Task: estimate the r2SCAN molecular dynamics result for the recoil ejection of GeH from the surface of H-terminated Si$_{0.5}$Ge$_{0.5}$(100)-(2×1) (one H per dimer atom) (kick 50° from the outward normal at a random open azimuth to the group GeH as a whole, which has 2 Ge-Ge and 1 Ge-Si bonds to the surface and whose Ge lies 1.45 Å below the highest atom, 1.22 nm² cell at 0 K, one trajectory after a recoil of 9.039 eV).
Answer: restoring force on the GeH group at t = 205.89 fs 0.54 eV/Å, restoring force on the GeH group at t = 269.44 fs 0.03 eV/Å and restoring force on the GeH group at t = 344.25 fs -0.14 eV/Å